ε-Fe2N was studied in r2SCAN (remark: In frozen waves, with the same functional and other k-points, the mode nearest to the one at 231 cm⁻¹ lies at 216, so that frequency is doubtful; In frozen waves, with the same functional and other k-points, the mode nearest to the one at 572 cm⁻¹ lies at 600, so that frequency is doubtful), where its percentage change in lattice constant a for a volume change of 1% equals 0.33 and its relative change in cell parameter c (%) for a relative volume change of 1% equals 0.34.
Within r2SCAN, CaAg2O4 in I41/a is found to have a percentage change in lattice constant a for a volume change of 1% of 0.41 and a relative change in cell parameter c (%) for a relative volume change of 1% of 0.17.